Within PBEsol, Cu4Ag2Al9 (No. 12) (uniaxial strain ε = +0.75% along [010]) is found to have a cell volume per atom of 15 Å³ per atom.
Within r²SCAN, BaRu2Ga5 (Immm) is found to have a cell volume per atom of 21 Å³ per atom.
In3Ga2P4As (No. 119) was studied in r2SCAN+D4, where its calculated bandgap energy equals 1.0 eV.
Within TPSS, Ca3TiAl2O9 (P-3m1) is found to have a N(E) within ~0.4 eV of E_F of 0.448 states/eV per atom.